formula  case  method  remark  a_iso(²⁷Al) [MHz]  ²⁷Al anisotropic hyperfine constant b (A∥ = a + 2b) [MHz]
AlN  Ge at the Al position paired with H at an interstitial site, charge +1, spin 1/2, about Cs symmetry, nucleus: Al with 4 N at 1.87 to 1.92 Å, 4.04 Å from the atom with the most spin, mean of 2 alike  r²SCAN on HSE06 geometries  this charge is never the stable one; the isotropic part lacks core polarization  18.0  1.95
alpha-Al2O3  C at the Al position paired with Ge at the Al position, charge -1, spin 1/2, about C3 symmetry, nucleus: Al with 6 O at 1.84 to 1.98 Å, 3.1 Å from the atom with the most spin, mean of 3 alike  DD-PBE0 on HSE06 geometries  this charge is never the stable one; the isotropic part lacks core polarization  3.83  0.65